Calculations on the (11-20) surface of delta′-NbN in P63/mmc (7.5 Å film) with GGA-PBE yield a mean distance to the nearest neighbour of 2.109 Å, a distance between the film's outermost nuclei of 5.924 Å and a shortest distance between two atoms of 2.022 Å.

With rev-vdW-DF2, we obtain for a sheet of BP in P-6m2 (3 layers) a mean distance to the nearest neighbour of 1.855 Å, a height between the outermost atoms of 7.260 Å and a mean spacing of the layers of 3.623 Å.

With GGA-PBE, we obtain for a (100)-cut slab of tin oxide SnO₂ (approx. thickness 7 Å, Se instead of the outermost O) a mean distance to the nearest neighbour of 2.195 Å, a height between the outermost atoms of 8.587 Å and a distance from a replaced site to the nearest atom of the rest of the film of 2.552 Å.

With GGA-PBE, we obtain for a freestanding sheet of tin hydride Sn₃H (chlorine replacing the outermost hydrogen) a mean distance to the nearest neighbour of 2.613 Å, a height between the outermost atoms of 13.19 Å and a distance from a replaced site to the nearest atom of the rest of the film of 2.361 Å.